Calculated properties

Crystal	Space group	Case	Theory	Remark	γ_surf [J/m^2]
(110) Sr2CaBN3 surface	P4/mmm, tetragonal	10.4 Å thin film	rev-vdW-DF2	doubtful: it includes the strain energy of another functional's geometry	0.64
Fr2VOF5	I4mm	(100) surface, 12.7 Å film	DFT-PBEsol	doubtful: the cell isn't fully relaxed	0.12
FrLuS2	R-3m	(11-20) surface, 4.0 Å film	DFT-HSE06	-	0.29
(11-20) Zr2TaC2N surface	P3m1, trigonal	6.5 Å thin film	DFT-PBEsol	-	3.20
(10-10) YbAuSb surface	P63mc, hexagonal	4.0 Å thin film	DFT-HSE06	doubtful: it includes the strain energy of another functional's geometry	0.79
(101) MgZr2As2 surface	P4/mbm, tetragonal	12.8 Å thin film	SG4	doubtful: it includes the strain energy of another functional's geometry	1.72
(110) ordered Hf0.75Zr0.25C surface	P4/mmm, tetragonal	11.6 Å thin film	r2SCAN+rVV10+SOC	doubtful: it includes the strain energy of another functional's geometry	2.13
(110) CrTaC2 surface	P4/mmm, tetragonal	6.5 Å thin film	DFT-r2SCAN	doubtful: it includes the strain energy of another functional's geometry	1.85
(101) Mg2Pt surface	I4/mcm, tetragonal	10.5 Å thin film	r2SCAN+SOC	-	1.24
MgYPd	P-62m	(10-10) surface, 19.2 Å film	GAM	doubtful: it includes the strain energy of another functional's geometry	1.36
(101) Si4C surface	I41/amd, tetragonal	10.4 Å thin film	Tersoff (force field)	-	1.29
(010) Ba4Sr3Ca2 surface	C2/m, monoclinic	10.0 Å thin film	DFT-PBEsol	-	0.40
(10-10) Pt2PdSn6 surface	P-3m1, trigonal	7.9 Å thin film	DFT-r2SCAN	doubtful: it includes the strain energy of another functional's geometry	0.77
Ca3Al2Ge4	C2/m	(110) surface, 7.7 Å film	DFT-r2SCAN	-	0.88
Fe2CoGe	F-43m	(110) surface, 4.0 Å film	r2SCAN+rVV10	-	2.09
(11-20) Cs2TcF6 surface	P-3m1, trigonal	12.4 Å thin film	r2SCAN+SOC	doubtful: it includes the strain energy of another functional's geometry	0.31
(100) ordered AlP0.5As0.5 surface	Pmn21, orthorhombic	5.9 Å thin film	DFT-PBEsol	-	0.86
(0001) PdAg3 surface	P63/mmc, hexagonal	11.6 Å thin film	PET-MAD-S 1.6 (machine-learned potential)	-	1.04
(11-20) ordered LiBa0.5Sr0.5Bi surface	P-3m1, trigonal	7.4 Å thin film	DFT-HSE06	-	0.62
(11-20) BaPdGe2 surface	R-3m, rhombohedral	8.6 Å thin film	HSE03+SOC	doubtful: it includes the strain energy of another functional's geometry	0.68
(110) PtNi4 surface	I4/m, tetragonal	8.0 Å thin film	DFT-r2SCAN	-	2.47
HgSnBi2	R-3m	(11-20) surface, 4.4 Å film	rev-vdW-DF2	-	0.32
(110) half-Heusler NaCdAs surface	-	9.2 Å thin film	HISS	doubtful: it includes the strain energy of another functional's geometry	0.37
(110) Co2ZnGe surface	P4/mmm, tetragonal	6.0 Å thin film	MACE-MPA-0 (machine-learned potential)	-	1.30